{"compound": "bismuth orthoborate", "space_group": "P21/c", "system": "O-site P (site 1 of 3), site fraction 1/24", "method": "MACE-MPA-0+D3(BJ) (machine-learned potential)", "substitution energy [eV]": 5.88}
{"compound": "WRu2", "space_group": "I41/amd", "system": "(001) slab, 17.6 Å thin film", "method": "PBEsol", "surface energy [J/m2]": 3.57}
{"compound": "Ag2HgSnSTe3", "space_group": "Cm", "system": "Sn-site Ge, site fraction 1/4", "method": "HSE06", "calculated widest gap near the Fermi level [eV]": 0.455, "calculated gap between filled and empty levels [eV]": 0.455}
{"compound": "InAsS3", "system": "neutral S vacancy (next to 1 As and 2 In) in a sheet, 20-atom cell, from the pure elements", "method": "PBEsol+D3(BJ)", "remark": "doubtful: it includes the strain energy of another functional's geometry", "formation energy [eV]": 2.14}
{"compound": "Cd2Hg3Te5", "space_group": "Imm2", "system": "(100) slab, 9.2 Å thin film", "method": "PBEsol", "ionization energy [eV]": 5.03}
{"compound": "Ca2Nb2SnGe", "space_group": "Cmcm", "method": "HISS", "remark": "doubtful: it includes the strain energy of another functional's geometry", "energy of mixing from CaNbGe and CaNbSn in the I4/mmm structure [meV/atom]": 18.95}
{"compound": "La2Y2O", "space_group": "P4/mmm", "system": "Y-site Gd (14-fold site), site fraction 1/12", "method": "r2SCAN", "remark": "doubtful: the cells may be in different spin or electronic states, so their differences needn't come from the stated change", "substitution energy [eV]": 0.15}
{"compound": "LaRh6In5", "space_group": "Cmmm", "system": "(010) surface, 6.8 Å film", "method": "PBEsol", "surface energy [J/m2]": 1.44}
{"compound": "Sr3CoIrO6", "space_group": "R-3c", "system": "neutral Sr-on-Co antisite, 44-atom supercell, referenced to the pure elements", "method": "r2SCAN", "remark": "doubtful: the run may have ended in a false, metastable or unconverged electronic or spin state", "formation energy [eV]": -3.01}
{"compound": "RhNiP", "space_group": "P4/nmm", "system": "(100) slab, 6.9 Å thin film", "method": "r2SCAN", "surface energy [J/m2]": 1.86}
{"compound": "BaNd2CoO5", "space_group": "Immm", "system": "(100) slab, 3.7 Å thin film", "method": "PBEsol+SOC", "net magnetic moment [μB/atom]": 0.91}
{"compound": "Ca2PtAuN", "space_group": "P4/mmm", "system": "C substituting for N, 1 in 8", "method": "EV93", "density of states within about 0.4 eV of the Fermi level [states/eV per atom]": 0.410}
{"compound": "calcium zinc oxysulfide", "space_group": "P63mc", "system": "(11-20) slab, 7.5 Å thin film", "method": "HSE06", "ionization energy [eV]": 5.97}
{"compound": "AuGeP2", "space_group": "I-42d", "system": "neutral missing P atom, 32-atom supercell, referenced to the pure elements", "method": "HSE06", "remark": "doubtful: it includes the strain energy of another functional's geometry", "formation energy [eV]": 1.17}
{"compound": "Zn4SiGe3O12", "space_group": "R3", "method": "MACE-MPA-0 (machine-learned potential)", "formation energy [eV/atom]": -1.76}
{"compound": "Ni2AuCu", "space_group": "I-4m2", "system": "(100) slab, 5.5 Å thin film", "method": "MACE-MPA-0 (machine-learned potential)", "surface energy [J/m2]": 1.59}
{"compound": "Sc2AsSb", "space_group": "P4/mmm", "system": "Se substituting for As, 1 in 8", "method": "LDA", "substitution energy [eV]": -1.07}
{"compound": "PtIn2", "system": "slab model of the (101) surface, around 11 angstroms thick, outermost indium swapped out for gallium", "method": "HSE06", "remark": "doubtful", "density of states within about 0.2 eV of the Fermi level [states/eV per atom]": 0.386}
{"compound": "Mg3Ta6O11", "space_group": "P-3m1", "system": "O-site Br (next to 4 Ta), site fraction 1/22", "method": "BEEF-vdW", "remark": "doubtful: it includes the strain energy of another functional's geometry", "substitution energy [eV]": 7.29}
{"compound": "Li5CuO4", "system": "slab model of the (100) surface, film thickness ~10 Å, plane indexed on the ordered lattice, Na replacing the outermost Li atoms", "method": "r2SCAN", "ionization energy [eV]": 2.35}
{"compound": "Sc3HfPd4", "space_group": "R-3m", "method": "r2SCAN+SOC", "density of states within about 0.4 eV of the Fermi level [states/eV per atom]": 0.694}
{"compound": "CoC4N2H8O4", "space_group": "C2/m", "method": "r2SCAN+rVV10", "net magnetic moment [μB/atom]": 0.16}
{"compound": "YScPd", "space_group": "Pnma", "system": "Au substituting for Pd, 1 in 8", "method": "PBEsol", "substitution energy [eV]": -0.12}
{"compound": "ZrPdBi", "space_group": "Pmma", "method": "r2SCAN+D3(BJ)", "density of states within about 0.4 eV of the Fermi level [states/eV per atom]": 0.715}